Calculated properties

amorphous In-Ga-O with In:Ga = 1:1, O atom (bonded to 2 In and 1 Ga; 2.77 Å from the defect) at an O vacancy holding one H (charge +1; as H on metal; the missing O was bonded to 1 In and 2 Ga; nearest metals Ga at 1.6 Å, In at 2.1 Å, Ga at 2.1 Å, In at 3.5 Å and Ga at 3.7 Å) / DFT-r2SCAN (remark: not checked against measurements; a learned potential made the glass; without the cell's charged background, about 0.2 eV higher per unit of positive charge; with the core hole its sign may differ) / initial-state O 1s binding-energy shift (relative to its element's mean in the defect-free film): -0.33 eV / initial-state O 1s binding-energy shift (relative to the same atom without the defect): 0.15 eV
gas-phase dissociative ionization e⁻ + Mg(NHMe)(NEtMe) → Mg(NHMe) + NEtMe⁺ (rearranged) + 2 e⁻ / B2GP-PLYP-D3(BJ)//ωB97X-D3(BJ) (remark: not checked against measurements) / thermochemical threshold energy at 0 K: 8.11 eV
(101̄0) surface of AlN with one OH group bonded to each outermost aluminum and one hydrogen atom to each outermost nitrogen, band of the O-H stretch of hydrogen-bonded OH bonded to Al and Hf (one mode per cell) at the reacting site after the step O-H* + HfCl4 → O-HfCl3* + HCl, cell area 0.9 nm² / r2SCAN+rVV10 (remark: the product may have lower forms) / mean length of the stretching bonds: 0.980 Å / Cartesian force constant between the bond's two atoms (along the bond): 41.4 eV/Å² / hydrogen-bond length from H to O: 1.98 Å
Si–H bond scission by HF₂⁻(aq) in the Si(OSiH₃)(SiH₃)₂–H cluster representing the native oxide of Si, with 3 extra explicit water molecules and 1 M etchant, via an associative route / ωB97M-V/SMD//B3LYP-D4 (remark: this method missed its lab check) / Gibbs energy barrier at 25 °C (largest rise from the reactants or any minimum reached first): 63.6 kJ/mol / log10 of the Eyring rate per bond in s⁻¹ (25 °C, 1 mol/L of etchant): 1.7 / log10 of the second-order Eyring rate constant per bond in L mol⁻¹ s⁻¹ (25 °C, dilute limit): 1.7